Calculated properties

B2GP-PLYP-D3(BJ)//ωB97X-D3(BJ) gives the gas-phase ion-pair formation e⁻ + PGMEA → CH3OCH2CHCH3⁺ (rearranged) + OAc⁻ + e⁻ (parent molecule: 1-methoxy-2-propyl acetate) (remark: not checked against measurements) a thermochemical threshold energy at 0 K of 6.50 eV.

r²SCAN predicts that a freestanding 1.13 nm thick membrane with (110) surface orientation, made of moly disilicide [I4/mmm, No. 139] (5 layers of atoms, upper face decorated with ordered nitrogen adatoms (5.6 nm⁻²), J ∥ [1$\bar{1}$$\bar{1}$], T = 300 K) (remark: not checked against measurements) has a ballistic conductance per width (Fermi level shifted by -0.2 eV) of 2.81 G₀/nm, a ballistic conductance per width (Fermi level shifted by -0.1 eV) of 3.28 G₀/nm, a ballistic conductance per width (Fermi level shifted by +0.1 eV) of 4.17 G₀/nm and a ballistic conductance per width (Fermi level shifted by +0.2 eV) of 4.03 G₀/nm.

HSE predicts that S on the O site in indium gallium zinc oxide [P2/m, No. 10] (cation-ordered structure, O site coordinated by 2 Ga + 2 Zn, average distance 2.03 Å, total magnetic moment 1 μB for q = +1 and 0 μB for q = 0, metastable configuration for q = 0) (remark: one charge is never the lowest (negative U); such barriers missed their lab check, and real ones can be far lower) has a classical capture barrier from the configuration-coordinate curves (electron capture at charge +1) of 0.55 eV, a Marcus capture barrier (electron capture at charge +1) of 0.76 eV, a classical capture barrier from the configuration-coordinate curves (hole capture at charge 0) of 0.02 eV and a Marcus capture barrier (hole capture at charge 0) of 0.01 eV.

PBE0-D3(BJ)/SMD//B3LYP-D4 with 12 explicit outer waters gives the aqueous equilibrium C3H6O3 ⇌ C3H5O3⁻ + H⁺ (ligand, in any protonation state: L-lactate) (remark: the method's mean absolute error on like measurements is 1.6 log units) a pKa at 25 °C of 1.1.

HISS gives Mo on the Hf site in monoclinic hafnium dioxide [P2$_1$/c, No. 14] (total magnetic moment 1 μB for q = -3 and 0 μB for q = -4, metastable configuration at q = -3) (remark: one charge is never the lowest (negative U); such barriers missed their lab check, and real ones can be far lower) a classical capture barrier from the configuration-coordinate curves (electron capture at charge -3) of 0.21 eV and a Marcus capture barrier (electron capture at charge -3) of 0.20 eV.

HSE06 on r²SCAN+rVV10 geometries predicts that rock-salt GaN doped with 25 at.% Y (cation basis) (unstressed, disorder represented by a single Ga$_{36}$Y$_{12}$N$_{48}$ quasirandom cell) (remark: not checked against measurements) has a highest filled level relative to the wurtzite phase's (aligned at the anions) of 0.47 eV and a lowest empty level relative to the wurtzite phase's (aligned at the anions) of 0.13 eV.

HSE06 on r²SCAN geometries predicts that an O atom (bonded to 2 In, 1 Ga and 1 Zn; 3.45 Å from the defect) at an O vacancy (charge 0; the missing O was bonded to 3 In and 1 Zn; nearest metals In at 1.9 Å, In at 2.0 Å, In at 2.4 Å, Zn at 2.7 Å and Ga at 3.6 Å) in amorphous In-Ga-Zn-O (In:Ga:Zn = 4:1:1) (remark: such values missed their lab check; a learned potential made the glass; it may ionize in a larger cell) has a quadrupole coupling C_Q of ¹⁷O of 1.34 MHz.

r²SCAN+rVV10 predicts that a free-standing (10-10) film of 12 cation layers cut from α (corundum, R-3c) Al2O3 (indexed on a 4.8 × 4.8 × 13.0 Å cell, with 2 H2O taken up on each face per 62 Å² cell) (remark: this method missed its lab check) has a surface energy (mean of both faces, relative to the crystal and free H2O at 0 K) of 1.5 J/m2 and an energy change from the bare film (per H2O taken up, negative if favorable) of -2.318 eV.

harmonic transition-state theory on rev-vdW-DF2 predicts that cleavage of chlorine from surface-bound SiClCH3, with SiCH3 and Cl both staying adsorbed, on CoSi2(111) terminated by silicon (remark: this method missed its lab check on barriers) has a log10 of the forward rate constant in s⁻¹ (200 °C) of 5.1, a log10 of the forward rate constant in s⁻¹ (300 °C) of 6.4, a log10 of the forward rate constant in s⁻¹ (400 °C) of 7.3 and a log10 of the backward rate constant in s⁻¹ (300 °C, per site at unit coverages) of 6.4.

GGA-PBEsol predicts that non-crystalline Ru$_{54}$Ta$_{36}$N$_{10}$ (melt-and-quench method) (remark: a learned potential made the glass) has a shortest distance from N to the nearest N of 2.51 Å, a shortest distance from N to the nearest Ta of 1.97 Å, a shortest distance from N to the nearest Ru of 1.92 Å, a shortest distance from Ta to the nearest Ta of 2.74 Å, a shortest distance from Ta to the nearest Ru of 2.40 Å and a shortest distance from Ru to the nearest Ru of 2.34 Å.

r²SCAN+rVV10 predicts that bis(cyclopentadienyl)dihydridomolybdenum adsorbed on a full inhibitor layer of butanethiol (bound by BuSH → C4H9* + S* + ½ H2; 2.7 per nm²) on clean W(110) (lateral cell area: 1.48 nm²) has a shortest distance from the molecule's H to an inhibitor's H of 2.08 Å, a height of the precursor's Mo above the undisturbed layer's top heavy atom of 2.0 Å and a net Bader charge of the adsorbed molecule of 0.00 e.

rev-vdW-DF2 gives splitting of chemisorbed CNH into adsorbed CN and a hydrogen adatom on Si-terminated NbSi$_2$(10$\bar{1}$2) (remark: not checked against measurements) a reaction energy (each species adsorbed separately) of 0.20 eV.

B3LYP-D4/C-PCM with no outer waters gives [Sb(C$_3$H$_2$O$_4$)(OH)$_2$(H$_2$O)]- in aqueous media (seesaw, singlet, ligand bound by 1 carboxyl O; ligand, in any protonation state: malonate) a O-H bond length of the most positive H of 0.970 Å, a zero-point energy of 271.0 kJ/mol and a coordination number of Sb of 4.

transition-state theory on rev-vdW-DF2//r²SCAN+rVV10 gives the reaction BuSH → SBu* + H* (by S-H scission; BuSH = butanethiol) on bare Pt(111) (1.07 nm² cell, gas at 10 Pa) (remark: this method missed its lab check on sticking probabilities; its electronic state is in doubt) a log10 of the net rate per site in s⁻¹, ignoring competing reactions (150 °C) of 4.4, a log10 of the net rate per site in s⁻¹, ignoring competing reactions (250 °C) of 4.4, a log10 of the net rate per site in s⁻¹, ignoring competing reactions (350 °C) of 4.3 and a log10 of the net rate per site in s⁻¹, ignoring competing reactions (450 °C) of 4.3.

r²SCAN+rVV10 gives wurtzite GaN alloyed with Sc at 16.7% of the cation sites ((0001) film, +2% biaxial strain, one Ga$_{40}$Sc$_8$N$_{48}$ SQS) a mean Born effective charge of Ga (perpendicular to c) of 2.70 e, a mean Born effective charge of Ga (along c) of 2.80 e, a mean Born effective charge of Sc (perpendicular to c) of 2.97 e, a mean Born effective charge of Sc (along c) of 3.38 e, a mean Born effective charge of N (perpendicular to c) of -2.74 e and a mean Born effective charge of N (along c) of -2.89 e.

r²SCAN with HSE06 band edges gives Sr on the C site in β-carborundum (each chemical potential set to the energy per atom of the pure element) (remark: not converged with the cell's size; not checked against measurements) a formation energy with Fermi level in mid gap of 10.27 eV and a most stable charge with Fermi level in mid gap of 2 e.

ωB97M-V//PBE0-D3(BJ) gives gaseous PbF (remark: spin-orbit coupling is treated only roughly) a ground-state spin multiplicity of 2.

PBEsol ΔSCF on r²SCAN+rVV10 geometries predicts that an O atom (in H2O4Ru; bonded to Ru, and to 2 Si of the surface; one of 2 alike) of reacted RuO4 (split into Ru (on Si), 2 × OH (with H from the slab, on Si) and 2 × O (on Si)) on (111) face of silicon whose topmost atoms each carry a single hydrogen atom (adsorption density 0.87 nm⁻²) (remark: its lab check passed, but had no case like this; other products may be lower; less sure, as electrons probably drifted into a level that the hole pulls down) has a core-level O 1s binding energy (from the vacuum level of the adsorbate-free surface, calibrated to one measured line) of 536.41 eV.

B2GP-PLYP-D3(BJ)//ωB97X-D3(BJ) predicts that gas-phase negative ion formation via e⁻ + AuBr$_2$ → AuBr⁻ + Br (remark: not checked against measurements) has a thermochemical threshold energy at 0 K of 0.08 eV.

B2GP-PLYP-D3(BJ)//ωB97X-D3(BJ) gives the gas-phase dissociative ionization e⁻ + TaCl5(OH2) → TaCl5 + H2O⁺ + 2 e⁻ (remark: not checked against measurements) a thermochemical threshold energy at 0 K of 13.21 eV.

rev-vdW-DF2 predicts that Al(CH$_3$)ClI on Al/Sc-terminated Al$_3$Sc(111) (remark: this method missed its lab check; some starts fell apart, so it may be short-lived) has an adsorption energy (negative if bound) of -2.08 eV and a formation energy (against Al(s), CH4(g), HCl(g), HI(g) and H2(g)) of -3.49 eV.

r²SCAN+rVV10//rev-vdW-DF2 gives the reaction CuCl* → Cu* + Cl* on Al-terminated θ-CuAl2(001) precovered with 6.8 CH3 per nm² (simulation cell of 1.46 nm² in the surface plane) (remark: the same calculation in rev-vdW-DF2 missed its lab check on clean surfaces' barriers; the saddle has no imaginary mode on a rigid slab; the surface itself rearranges; the layer rearranges into a higher form than its reference, and a lower one may exist) an energy of the transition state relative to the gas-phase reactant of -2.78 eV.

ωB97M-V//ωB97X-D3(BJ) predicts that gaseous OsI (name: osmium monoiodide) (remark: not a one-electron transition, so may not be a spectrum's first strong band) has a change in the cation's energy on relaxing from the neutral's geometry of -0.13 eV and a change in the anion's energy on relaxing from the neutral's geometry of -0.21 eV.

RPBE gives N$_2$H$_4$ adsorbate on the clean (111) surface of iridium (molecular adsorbate, areal density 0.98 nm⁻²) (remark: the same calculation in r2SCAN+rVV10 missed its lab check) an adsorption energy (negative if bound) of -0.72 eV.

RPBE gives a regular Hf-O bond near the interface of amorphous HfO2 on amorphous InGaZn4O7 (0.9 Å into the amorphous HfO2 from interface 1, total charge 0, reaction: Hf-O + H2 → Hf-H + H-O) (remark: one path at one site in one model; an end point may not be fully relaxed; the path dips below its start; not checked against measurements) a reaction energy (final less initial state) of -0.21 eV.

PBE0-D3(BJ) predicts that gaseous RuCl3 has a dipole moment of 0.60 D, a HOMO energy of -7.97 eV, a computed HOMO-LUMO gap of 3.34 eV, a zero-point energy of 9.0 kJ/mol and a standard entropy at 298 K of 353 J/(mol K).

rev-vdW-DF2 gives WCl6 adsorbed on bare Rh(111) (coverage 1.01 per nm², reacted: split into WCl5 (on Rh) and Cl (on Rh), 1 W-Cl bond opened) (remark: the same calculation in r2SCAN+rVV10 missed its lab check; other products may be lower) a reactive adsorption energy from the gas (negative if exothermic) of -4.75 eV.

binary-encounter-Bethe (BEB) theory on Hartree-Fock orbitals with an ωB97M-V threshold gives gaseous SbH2(NMe2) (name: (dimethylamido)dihydridoantimony) (remark: not checked against measurements) an electron-impact ionization rate coefficient (Maxwellian electrons, kT = 2 eV) of 6.6e-16 m³/s, an electron-impact ionization rate coefficient (Maxwellian electrons, kT = 3 eV) of 4.2e-15 m³/s, an electron-impact ionization rate coefficient (Maxwellian electrons, kT = 5 eV) of 2.2e-14 m³/s and an electron-impact ionization rate coefficient (Maxwellian electrons, kT = 10 eV) of 1e-13 m³/s.

harmonic transition-state theory on optB88-vdW//rev-vdW-DF2 predicts that the hydrogen-transfer step H$_2$O* + Me-amd* → OH* + HMe-amd* over Ru(10$\bar{1}$1) (HMe-amd: N,N'-dimethylacetamidine, Me-amd: N,N'-dimethylacetamidinate) (remark: the same calculation in rev-vdW-DF2 missed its lab check on barriers) has a log10 of the forward rate constant in s⁻¹ (200 °C, per site at unit coverages) of 7.0, a log10 of the forward rate constant in s⁻¹ (300 °C, per site at unit coverages) of 7.8, a log10 of the forward rate constant in s⁻¹ (400 °C, per site at unit coverages) of 8.2 and a log10 of the backward rate constant in s⁻¹ (300 °C, per site at unit coverages) of 6.7.

LAK on r²SCAN geometries predicts that a Zn atom (with a share of the trapped electrons; neighbours O at 1.95, 1.98 and 1.98 Å; nearest metal Zn at 2.59 Å; 2.32 Å from the defect) at interstitial H (charge -1; as a hydroxyl; nearest metals Zn at 2.3 Å, Zn at 2.4 Å, Ga at 2.6 Å, Ga at 2.6 Å and Ga at 2.9 Å) in amorphous Ga-Zn oxide (Ga:Zn = 1:2) (remark: such values missed their lab check; a learned potential made the glass; metals trap two of the electrons, and in HSE06 such forms are almost never as stable as charge +1) has a quadrupole coupling C_Q of ⁶⁷Zn of 18.1 MHz and a field-gradient asymmetry η of 0.54.

ωB97M-V//ωB97X-D3(BJ) gives the electron-induced ionization and fragmentation of an isolated TeO$_2$(OH)$_2$ molecule into a rearranged TeO$_2$(OH)⁺ ion and a neutral OH fragment (2 outgoing electrons) (remark: not checked against measurements) a thermochemical threshold energy at 0 K of 11.96 eV.

PBEsol + transition-state theory with r²SCAN vibrations gives zirconium disilicide [Cmcm, No. 63] (Si-rich by 0.2 at.%) (remark: the same calculation in r2SCAN missed its lab check on diffusion in compounds; a lower path may exist) a Arrhenius activation energy at 300 °C of the net-transport (not tracer) diffusivity of Si (along b) of 3.50 eV, a log10 of the net-transport (not tracer) diffusivity of Si in cm²/s at 100 °C (along b) of -46.2, a log10 of the net-transport (not tracer) diffusivity of Si in cm²/s at 300 °C (along b) of -29.8 and a log10 of the net-transport (not tracer) diffusivity of Si in cm²/s at 400 °C (along b) of -25.2.